First-principles data

[PBE] GaAlNAs [R3m] (remark: doubtful): mean magnitude of the group velocity on the Fermi surface = 5.767 10⁵ m/s